DFT results

Formula; Case; Theory; Remark; Arrhenius activation energy Ea,des for desorption of the intact molecule, T = 400 °C [eV]; Base-10 logarithm of the rate constant for desorption of the intact molecule in s⁻¹ at 250 °C; Base-10 logarithm of the rate constant for desorption of the intact molecule in s⁻¹ at 400 °C; Base-10 logarithm of the rate constant for desorption of the intact molecule in s⁻¹ at 550 °C
amorphous HfO2 with 6.7 F per nm²; "MoO2Cl2 adsorbed on a full inhibitor layer of (dimethylamino)trimethylsilane (bound by SiMe3(NMe2) + F* → C2H6N* + SiC3H9F; 2.5 per nm²), 1.19 nm² cell"; transition-state theory on HSE06-D3(BJ)//r2SCAN+rVV10; "not checked against measurements; one patch of a glass that a learned potential made; the slab has a lower form; with estimated vibrations"; 1.30; 5.5; 8.3; 10.0